Formula & Space group & Case & measured & Functional & Magnetic moment per atom [μB per atom] \\
\hline
WReS4 & P-6m2 & - & - & rev-vdW-DF2 & 0.08 \\
ScTaFe4 & P-3m1 & - & - & PBE & 0.98 \\
Ti2Nb3CrN6 & P3m1 & - & - & r2SCAN & 0.20 \\
MnFe₂Pd₃Ni₆ & Pm, #6 & +1.5% uniaxial strain along [001], other dimensions held & - & PBEsol & 1.19 \\
MnVAs₂ & P3̄m1, #164 & - & - & PBE & 0.87 \\
Ni4FeRu3 & R-3m & at 2.5 GPa & - & PBE & 0.53 \\
Sc2CrO5 & Cmc21 & - & - & PBE+U & 0.25 \\
Mn₉Ni₃O₁₆ & C2, #5 & - & - & r2SCAN & 0.11 \\
Pr3InO & Pm-3m & - & - & r2SCAN+rVV10 & 1.57 \\
cobalt chloride & - & 2D sheet, +4% uniaxial strain along a shortest lattice vector, other dimensions held & - & LDA (VWN)+U & 1.00 \\
Fe4PtNi5 & P2/m & -4.5% biaxial strain in the (100) plane & - & LAK & 1.56 \\
potassium hexabromoosmate & Fm3̄m, #225 & -1% uniaxial strain along [001] & - & RPBE & 0.22 \\
Cd2CrGe2 & Imm2 & - & - & BLYP & 0.80 \\
TiVSe2Te2 & - & sheet, -1% biaxial strain in its plane & - & LDA & 0.13 \\
VSnS₄ & - & 2D sheet, +1% biaxial strain in its plane & - & PBEsol & 0.11 \\
lacunar spinel V₄GaS₈ & F4̄3m, #216 & - & saturation moment per atom = 0.062 μB & LDA & 0.00 \\
MnCrF5 & C2/c & - & - & r2SCAN & 1.14 \\
BaCuF4 & Cmc21 & - & - & PBE+U & 0.17 \\
Sn₂FeNbO₆ & Pmm2, #25 & +0.8% uniaxial strain along [010] & - & rev-vdW-DF2 & 0.50 \\
manganese phosphorus trisulfide & C2/m, #12 & +5.4% shear strain between [010] and [100] & - & rev-vdW-DF2 & 0.00 \\
Eu₂SrCo₆P₆ & Immm, #71 & - & - & PBE+U & 1.11 \\
Li2MoF6 & P42/mnm & on the lattice of Li2CrF6 & - & PBEsol & 0.22 \\
Co₄Ni₃Cu & Pmmm, #47 & +3% uniaxial strain along [010] & - & r2SCAN+rVV10 & 1.19 \\
AgCrMn₃O₈ & C2/m, #12 & - & - & PBEsol & 0.00 \\